Calculated properties

Task: estimate the optB88-vdW//rev-vdW-DF2 result for SiH2Cl_ad → SiH2_ad + Cl_ad on IrSi (011) (Si-terminated, axes b < a < c) (remark: not checked against measurements).
Answer: reaction energy at infinite separation of the adsorbed species -0.31 eV

Task: estimate the optB88-vdW//rev-vdW-DF2 result for the reaction Ti(NH3)Cp2* → Ti(NH3)(Cp)* + (Cp)* on N/Ti-terminated TiN(100) (remark: this method puts whole depositions too far uphill).
Answer: reaction energy at infinite separation of the adsorbed species -0.01 eV

Q: What does rev-vdW-DF2 give for surface-bound CH3CH(CH3)O on the mixed Si/Ti-terminated (0001) plane of Ti5Si3 (1.44 nm² surface supercell) (remark: not checked against measurements; the surface itself rearranges; a forced packing, past saturation; the program warned about an electronic state)?
A: The mean energy of formation per adspecies at a surface density of 6.3 nm⁻², relative to CH4(g), H2O(g) and H2(g) is 0.85 eV.

Task: estimate the harmonic transition-state theory on rev-vdW-DF2 result for dissociation of adsorbed SiI3OC(CH3)(CHC(CH3)(O)) into adsorbed acetylacetonate (acac) and adsorbed SiI3 on the Co/Si-terminated (100) surface of CoSi (acac: acetylacetonate) (remark: this method missed its lab check on barriers; a lower, chelated state may have been missed; only an estimate, as no saddle converged; further bonds break past the saddle).
Answer: log10 of the forward rate coefficient in s⁻¹ at 200 °C 7.5, log10 of the forward rate coefficient in s⁻¹ at 300 °C 8.7 and log10 of the forward rate coefficient in s⁻¹ at 400 °C 9.6

Task: estimate the LAK on r2SCAN geometries result for an O atom (bonded to 1 In, 1 Ga and 2 Zn at 1.87 to 2.27 Å) in amorphous multicomponent oxide with In, Ga and Zn cations in a mole ratio of 1:1:2 (undefected host, quenched structure no. 1) (remark: such values missed their lab check; a learned potential made the glass).
Answer: ¹⁷O quadrupolar coupling constant C_Q -2.30 MHz

Task: estimate the HISS + transition-state theory with a kT/h prefactor result for an O vacancy close to the o-HfO2(100)/a-SiO2 heterointerface (0.3 Å into the orthorhombic HfO2 from interface 1, total charge +1, reaction: H in the O vacancy → the vacancy + H on a nearby anion) (remark: one path at one site in one model; not checked against measurements).
Answer: log10 of the zero-point-energy-corrected forward reaction frequency in Hz (s⁻¹) at 125 °C -3.9, log10 of the zero-point-energy-corrected forward reaction frequency in Hz (s⁻¹) at 400 °C 3.2, decadic logarithm of the ZPVE-corrected rate constant of the reverse reaction in s⁻¹ at 125 °C 4.1 and decadic logarithm of the ZPVE-corrected rate constant of the reverse reaction in s⁻¹ at 400 °C 7.9

Task: estimate the PBE0-D3(BJ)/SMD//B3LYP-D4 result for the wet-etch reaction in which liquid water breaks the Si-Si bond of silicon modeled as a Si(OH)3-SiH3 cluster (6 additional explicit water molecules, pure water, associative mechanism) (remark: this method missed its lab check; the change with temperature is unreliable).
Answer: decadic logarithm of the Eyring–Polanyi rate per bond in s⁻¹ at 80 °C in neat water -1.0 and decadic logarithm of the Eyring–Polanyi rate per bond in s⁻¹ at 160 °C in neat water -0.2

Task: estimate the transition-state theory on r2SCAN+rVV10 result for the reaction [C2H3O2]* + RuCpEt(CO)2 → [C2H3O2]Ru(C5H5)Et(CO)* + CO (RuCpEt(CO)2 = dicarbonyl(cyclopentadienyl)(ethyl)ruthenium) at a full inhibitor layer of acetic acid (bound by AcOH → C2H3O2* + ½ H2; 7.6 per nm²), less one molecule per cell, on bare Ru(0001) slab (1.57 nm² slab cell, gas phase at 10 Pa) (remark: not checked against measurements; from a constrained structure, not a true saddle; the final products' energy is unknown; with estimated vibrations).
Answer: log10 of the net rate per site in s⁻¹ at 150 °C, for this reaction in the absence of competing ones -31.8, log10 of the net rate per site in s⁻¹ at 250 °C, for this reaction in the absence of competing ones -26.3 and log10 of the net rate per site in s⁻¹ at 350 °C, for this reaction in the absence of competing ones -22.5

Task: estimate the transition-state theory on CCSD(T)//PBE0-D3(BJ) result for the gas-phase reaction AlH2(NMe2) → AlH3 + MeN=CH2 (remark: not checked against measurements; the saddle lies below the separated products).
Answer: log10 of the high-pressure-limit rate constant in s⁻¹ at 200 °C -4.7, log10 of the high-pressure-limit rate constant in s⁻¹ at 300 °C -1.5 and log10 of the high-pressure-limit rate constant in s⁻¹ at 400 °C 0.7

Task: estimate the HSE06 on r2SCAN geometries result for an O atom (bonded to 1 In, 1 Ga and 1 Zn; 2.50 Å from the defect) at an O vacancy holding two H (charge +2; as one H on metal and a hydroxyl; the missing O was bonded to 1 In, 1 Ga and 1 Zn; nearest metals Zn at 1.9 Å, Ga at 2.0 Å, In at 2.5 Å, Ga at 2.7 Å and Ga at 3.1 Å) in InGaZnO4 with an amorphous structure (remark: such values missed their lab check; a learned potential made the glass).
Answer: ¹⁷O quadrupolar coupling constant C_Q 5.44 MHz

Task: estimate the ωB97M-V//ωB97X-D3(BJ) result for the dissociation of an isolated RuI(CO) molecule into Ru(CO) and I⁻ upon capture of a free electron (remark: not checked against measurements; a ground state's spin is unsure).
Answer: thermodynamic threshold energy at 0 K -0.54 eV

Task: estimate the ωB97M-V/SMD//B3LYP-D4 result for the aqueous cleavage of the Si-Cl bond of Si(OSiH3)(OH)2-Cl (a cluster model of SiO2 with leftover Cl) by water (helped by HF) (associative attack at 1 molar etchant, with 3 more water molecules included explicitly) (remark: this method missed its lab check).
Answer: electronic energy change on forming the reactant complex from the isolated reactants -48.4 kJ mol⁻¹, relative electronic energy of TS1 (Si–O formation and H transfer, separated reactants set to zero) -20.7 kJ mol⁻¹, electronic energy ΔE of the addition intermediate referenced to the free reactants -39.5 kJ mol⁻¹, electronic energy ΔE_el of the second TS (H transfer with rupture of the Si–Cl bond) referenced to the infinitely separated reactants -37.0 kJ mol⁻¹ and ΔE_el(separated reactants → product complex) -72.7 kJ mol⁻¹

Q: What does HSE06-D3(BJ)//r2SCAN+rVV10 with a ωB97M-V cluster correction give for the reaction O-MoCl3(OH)* + H2O → O-MoCl2(OH)2* + HCl (co-reactant's ligand exchange; following O-H* + MoCl5 → O-MoCl4* + HCl and then O-MoCl4* + H2O → O-MoCl3(OH)* + HCl; the grafted Mo is bonded to one O of the surface) on α-cristobalite SiO2(101) with 4.9 single Si-OH groups per nm² (surface cell area 1.63 nm²) (remark: not checked against measurements)?
A: The binding energy before reaction (negative if bound) is -1.06 eV, the reaction energy ΔE, separated reactants → separated products is 0.20 eV, the reaction energy to the adsorbed product state, referenced to the separated reactants, before desorption is -0.30 eV and the desorption energy of the volatile product is 0.50 eV.

Task: estimate the PBEsol ΔSCF on r2SCAN+rVV10 geometries result for a C atom (bonded to H and 2 C, and to Ru of the surface; one of 2 alike) of intact adsorbed (2,4-dimethylpentadienyl)(ethylcyclopentadienyl)ruthenium on bare RuAl(110) (coverage 1.00 per nm²) (remark: its lab check passed, but had no case like this; partly dissociated, with a bond stretched by over 18%).
Answer: binding energy of the C 1s photoemission line (zero at the Fermi level, calibrated using one measured line) 284.31 eV

Task: estimate the DD-PBE0 on HSE06 geometries result for a C dopant on a N site neighboring interstitial H in Si2N2O in Cmc21 (charge -1, spin 1/2, about C1 symmetry, nucleus: Si with 1 O at 1.64 Å, 3 N at 1.74 to 1.84 Å and 1 H at 1.80 Å, 1.8 Å from the atom with the most spin) (remark: this charge is never the stable one; the isotropic part lacks core polarization).
Answer: isotropic ²⁹Si hyperfine parameter A_iso -63.7 MHz and anisotropic HF interaction constant b for ²⁹Si (defined by A∥ = a + 2b) -13.3 MHz

Task: estimate the HSE06 ΔSCF on r2SCAN+rVV10 geometries result for an F atom (bonded to Ge of the surface) of reacted NF3 (split into F2N (on Ge) and F (on Ge)) on Ge(100)-p(2×2) (clean, buckled dimers) (areal coverage of 0.78 per square nanometer) (remark: other products may be lower).
Answer: F 1s binding energy (referenced to the vacuum level of the adsorbate-free surface, calibrated to one measured line) 688.79 eV